Computed values

compound; space group; theory; result
LaNbMnGe2; I-4m2; DFT (r2SCAN); formation energy -0.59 eV per atom
In₃RuSc₄; P4/mmm; DFT (r2SCAN); "mean Bader basin volume (Sc) 12.5 Å³; mean Bader basin volume (Ru) 25.9 Å³; mean Bader basin volume (In) 30.2 Å³"
C₂H₁₀N₂O₈P₂Zn₂; C2/c; r2SCAN+rVV10; "elastic constant (C44) 22.0 GPa; elastic constant (C55) 35.1 GPa; elastic constant (C66) 21.5 GPa; elastic constant (C15) 8.8 GPa; elastic constant (C25) -2.3 GPa; elastic constant (C35) 8.5 GPa"
Mg4PdAg; P4/mmm; DFT (r2SCAN); "mean Bader charge (Mg) 1.40 e; mean Bader charge (Pd) -3.05 e; mean Bader charge (Ag) -2.54 e"
MoTaTi₃; C2/m; DFT (r2SCAN); theoretical band gap with spin-orbit coupling 0.00 eV
Li₂S₄TaV; P6̄m2; DFT (r2SCAN); "quadrupole coupling size (Ta) 477 MHz; highest NQR line (Ta) 102 MHz; field gradient Vzz (V) 3.38 ×10²¹ V/m²; field gradient's asymmetry (V) 0.63; quadrupole coupling size (V) 4.25 MHz; highest NQR line (V) 0.874 MHz"
FrSe₃SmZn; Cmcm; r2SCAN+rVV10; distance to the next valence band 0.00 eV
CuRh₂Y₃; P4/mmm; DFT (r2SCAN); "unscreened plasma energy of free electrons 4.80 eV; least unscreened plasma energy over polarisations 4.63 eV; lowest plasmon 11.57 eV; plasmonic quality −ε1/ε2 at 633 nm 0.45; sunlight absorbed by an opaque piece 40 %; daylight through a 10 nm film 44 %"
plutonium(IV) chloride; P2/c; r2SCAN+rVV10; volume 29.9 Å³ per atom
AuGd; Cmcm; DFT (r2SCAN); "electrons per atom (filled shells, Gd 5d) 2.2; band centre from the Fermi level (filled shells, Gd 5d) -2.43 eV; electrons per atom (filled shells, Gd 4f) 7.1; band centre from the Fermi level (filled shells, Gd 4f) -5.73 eV; electrons per atom (filled shells, Au 5d) 9.5; band centre from the Fermi level (filled shells, Au 5d) -5.15 eV"
monoclinic BaMo₂O₉Te; -; DFT (r2SCAN); "electrons per atom (filled shells, Te 5p) 1.8; band centre from the valence band top (filled shells, Te 5p) -3.73 eV; electrons per atom (filled shells, O 2p) 4.8; band centre from the valence band top (filled shells, O 2p) -2.25 eV"
IrNb₈; I4/mmm; DFT (r2SCAN); resistivity times mean free path along worst axis 11.0 ×10⁻¹⁶ Ω m²